Simulation summary

- orthorhombic Ti-In compound TiIn2(100) slab (Cmmm, orthorhombic), 6.3 Å thick film: GGA-PBEsol mean density of states in a window of roughly ±0.2 eV centred on EF 0.924 states/eV per atom
- tetragonal Co-Pt compound Co2Pt(110) slab (I4/mmm, tetragonal), 9.3 Å thick film: LDA mean density of states in a window of roughly ±0.2 eV centred on EF 1.165 states/eV per atom, spin polarisation of the electronic states near the Fermi level -64.49 %, maximum site-projected spin moment 1.841 μ_B
- rock-salt ThC(001) slab, 10.6 Å thick film: GGA-PBEsol mean density of states in a window of roughly ±0.2 eV centred on EF 0.368 states/eV per atom
- Ti3GaC (P4/mbm), (100) surface, 11.6 Å film: HSE mean density of states in a window of roughly ±0.2 eV centred on EF 0.464 states/eV per atom
- Y3Rh2Au3, (10-10) film, about 12 Å thick (on the ordered crystal's own axes), with Co for the outermost Rh: HSE mean density of states in a window of roughly ±0.2 eV centred on EF 0.393 states/eV per atom
- tetragonal Y-Pd-Ag compound Y3PdAg2(110) slab (P4/mmm, tetragonal), 10.0 Å thick film: GGA-PBEsol mean density of states in a window of roughly ±0.2 eV centred on EF 0.827 states/eV per atom
- Sc2NiIn (P4/mmm), (110) surface, 6.7 Å film: r²SCAN (remark: doubtful) mean density of states in a window of roughly ±0.2 eV centred on EF 0.706 states/eV per atom
- trigonal Ag-Cu compound AgCu2 (P3_112, trigonal): HSE mean density of states in a window of roughly ±0.2 eV centred on EF 0.194 states/eV per atom